With PBEsol, we obtain for a neutral N vacancy (next to 2 Al and 2 Ga) in Ga2AlN3 [Imm2] (30-atom cell) (remark: doubtful) a net spin magnetisation per cell of 0.333 μ_B and a maximum site-projected spin moment of 0.016 μ_B.